Calculated properties

- TiW₃Se₄Te₄ [Pmm2, #25]: PBE+D3(BJ) electronic DOS in a window of about ±0.4 eV centered on the Fermi energy 0.338 states/eV per atom
- ReW₃S₈ [Pmm2, #25], uniaxial strain ε = -1.2% along [001]: r2SCAN+D3(BJ)-ATM electronic DOS in a window of about ±0.4 eV centered on the Fermi energy 0.215 states/eV per atom, elastic strain energy 1.629 meV atom⁻¹, σ_uniaxial (tensile > 0) -2.397 GPa
- Ni₄Co₃Ge₄ [P3m1, #156], (11-20) plane strained biaxially by -0.5%: DFT-LDA electronic DOS in a window of about ±0.4 eV centered on the Fermi energy 0.834 states/eV per atom
- HfNbV2O8 [P2/m]: DFT-LDA electronic DOS in a window of about ±0.4 eV centered on the Fermi energy 0.558 states/eV per atom, spin polarization near the Fermi level 81.42 %, largest single-site spin moment (m_max) 1.266 Bohr magnetons
- Fe [I4/mmm]: SCAN electronic DOS in a window of about ±0.4 eV centered on the Fermi energy 1.060 states/eV per atom, largest single-site spin moment (m_max) 2.181 Bohr magnetons; vs experiment: Fe (γ, Fm-3m): ordered moment = 0.7 μB (for Fe, neutron diffraction)
- Hf₃Sn₃P₅N₃ [P-6, #174], in the unit cell of Sn₃Ge₃P₅N₃: vdW-DF electronic DOS in a window of about ±0.4 eV centered on the Fermi energy 0.213 states/eV per atom
- Ta₃HfO₈ [C2/m, #12], in the unit cell of HfTi₃O₈: DFT (PBEsol) electronic DOS in a window of about ±0.4 eV centered on the Fermi energy 0.476 states/eV per atom
- HfCSi₂Te₈ [P3m1, #156]: PBE+D3(BJ) electronic DOS in a window of about ±0.4 eV centered on the Fermi energy 0.630 states/eV per atom